DFT-PBEsol gives a neutral vacancy on the Ni sublattice (14-fold site) in B6Ni20Sn3 [Fm-3m] (29-atom supercell, elemental reference states) an E_form of 1.23 eV.

DFT-r2SCAN predicts that a neutral vacancy on the Al sublattice in AlAsInP [R3m] (28-atom supercell, elemental reference states) (remark: doubtful: it includes the strain energy of another functional's geometry) has an E_form of 4.83 eV.

PET-MAD-S 1.6 (machine-learned potential) predicts that a neutral vacancy on the Ru sublattice in B2 RuTi (supercell size: 32 atoms, chemical potential limit: Ti-rich) has an E_form of 0.92 eV.

PW91 predicts that a neutral vacancy on the Se sublattice (site 1 of 5) in ordered Mg0.8Cd0.2Se [Cm] (30-atom supercell, elemental reference states) (remark: doubtful: it includes the strain energy of another functional's geometry) has an E_form of 3.32 eV.

DFT (LDA) gives a neutral O interstitial in ZrTe2 [P-3m1] (27-atom cell, Te-rich) (remark: doubtful: it includes the strain energy of another functional's geometry) an E_form of -2.66 eV.

r2SCAN+rVV10 predicts that a neutral vacancy on the S sublattice in CdSSeZn [Pmm2] (biaxial ε_∥ = +0.75% on (100) ≡ {100}_tet, 32 atoms/cell, μ_i from the pure elements) has an E_form of 3.30 eV.

PET-MAD-S 1.6 (machine-learned potential) gives a neutral vacancy on the Zr sublattice (site 2 of 2) in HfN5Ti2Zr2 [Cm] (30-atom supercell, elemental reference states) an E_form of 2.67 eV.

DFT (LDA) gives a neutral Te-on-Mo antisite in WMoS3Te [P3m1] (24-atom cell, from the pure elements) (remark: doubtful: it includes the strain energy of another functional's geometry) an E_form of 4.81 eV.

MACE-MPA-0 (machine-learned potential) predicts that a neutral Li interstitial in Ba3AlAs3 [Cmce] (28-atom cell, from the pure elements) has an E_form of 0.19 eV.

r2SCAN+D3(BJ) predicts that neutral antisite S on the Se sublattice (site 3 of 4) in MoS2Se2W [P3m1] (36-atom supercell, elemental reference states) has an E_form of -0.62 eV.

PET-MAD-S 1.6 (machine-learned potential) predicts that a neutral vacancy on the S sublattice (site 2 of 5) in Hf2S5SeTa [P3m1] (36-atom supercell, elemental reference states) (remark: doubtful: it includes the strain energy of another functional's geometry) has an E_form of 3.93 eV.

DFT-PBEsol predicts that neutral antisite Ga on the Sb sublattice (next to 1 Ga and 3 In) in CuPt-ordered In0.5Ga0.5Sb (28-atom supercell, elemental reference states) (remark: doubtful: it includes the strain energy of another functional's geometry) has an E_form of 1.29 eV.

DFT-r2SCAN predicts that neutral antisite Mo on the W sublattice (site 2 of 3) in ordered W0.75Mo0.25Te2 [Pmm2] (24-atom supercell, elemental reference states) (remark: doubtful: it includes the strain energy of another functional's geometry) has an E_form of -0.67 eV.

DFT-PBE predicts that neutral antisite Sb on the S sublattice (6-fold site) in a sheet of ordered Sb2S1.5Te1.5 (20-atom supercell, elemental reference states) has an E_form of 1.31 eV.

PBE+D3 predicts that a neutral vacancy on the In sublattice in InLi4Na2Sb [R-3m] (32-atom supercell, elemental reference states) (remark: doubtful: it includes the strain energy of another functional's geometry) has an E_form of 1.44 eV.

DFT (LDA) gives a neutral vacancy on the Zr sublattice (site 1 of 2) in ordered Hf0.25Zr0.75O2 [P-4m2] (48-atom supercell, elemental reference states) (remark: doubtful: it includes the strain energy of another functional's geometry) an E_form of 17.61 eV.

DFT-PBE gives a neutral vacancy on the O sublattice (next to 1 Ge, 1 Hf and 1 Sn) in GeHf2O8Sn [Immm] (36-atom supercell, elemental reference states) (remark: doubtful: it includes the strain energy of another functional's geometry) an E_form of 4.29 eV.

DFT-r2SCAN predicts that a neutral vacancy on the Si sublattice (next to 1 C) in CSi3 [P3m1] (supercell size: 36 atoms, chemical potential limit: Si-rich) has an E_form of -0.66 eV.

PBEsol+D3(BJ) predicts that neutral antisite Cd on the Se sublattice (site 1 of 2) in ordered CdS0.6Se0.4 [Cm] (30-atom supercell, elemental reference states) (remark: doubtful: it includes the strain energy of another functional's geometry) has an E_form of 3.92 eV.

DFT-r2SCAN gives a neutral vacancy on the O sublattice in manganese(II) oxide (MnO) [R-3m] (supercell size: 28 atoms, chemical potential limit: Mn-rich) (remark: doubtful: it includes the strain energy of another functional's geometry) an E_form of 1.10 eV.

DFT (LDA) predicts that a neutral Ga vacancy (site 3 of 5) in InGa5P2As4 [Pm] (24-atom cell, from the pure elements) (remark: doubtful) has an E_form of 3.30 eV.

DFT (LDA) gives a neutral vacancy on the Al sublattice (next to 6 Al, 3 Nb and 3 Ti) in Al2C2NbTi3 [P3m1] (32-atom supercell, elemental reference states) an E_form of 3.39 eV.

MS2 gives a neutral vacancy on the Hf sublattice (8-fold site) in Ga3Hf5 [P63/mcm] (supercell size: 32 atoms, chemical potential limit: Ga-rich) (remark: doubtful: it includes the strain energy of another functional's geometry) an E_form of 2.07 eV.

DFT-r2SCAN gives a neutral Pb vacancy in Au2Pb [Fd-3m] (24-atom cell, Pb-rich) (remark: doubtful) an E_form of 0.61 eV.

SevenNet-l3i5 (machine-learned potential) gives a neutral Mg vacancy in MgScB4 [Pmmm] (24-atom cell, from the pure elements) an E_form of 2.34 eV.

DFT-PBE predicts that a neutral S vacancy in SnSiS2Se2 [C2] (under +3% of biaxial strain in the (001) plane ({110} on the underlying tetragonal axes), 30-atom cell, from the pure elements) has an E_form of 1.58 eV.

DFT-PBE predicts that the neutral O self-interstitial in α-LiNOSi (32-atom supercell, elemental reference states) has an E_form of 1.44 eV.

DFT-PBE predicts that a neutral vacancy on the N sublattice (next to 1 Hf and 5 Ti) in ordered Hf0.2Ti0.8N [I4/m] (30-atom supercell, elemental reference states) has an E_form of 2.72 eV.

DFT (LDA) predicts that neutral antisite Ti on the Ge sublattice (site 3 of 3) in ordered TiGe0.75Si1.25 [C2] (36-atom supercell, elemental reference states) (remark: doubtful: it includes the strain energy of another functional's geometry) has an E_form of 0.44 eV.

optB88-vdW gives a neutral Nb vacancy (site 2 of 2) in Nb2WVO8 [Cmm2] (24-atom cell, from the pure elements) (remark: not the ground state; doubtful: it includes the strain energy of another functional's geometry) an E_form of 4.01 eV.

PET-OMat-S (machine-learned potential) gives a neutral S vacancy in rock-salt YS [Fm-3m] (32-atom cell, Y-rich) an E_form of 0.04 eV.

WC predicts that a neutral vacancy on the Se sublattice (site 2 of 4) in ordered Ta0.25Nb0.75Se2 [P2/m] (24-atom supercell, elemental reference states) (remark: doubtful: it includes the strain energy of another functional's geometry) has an E_form of 3.01 eV.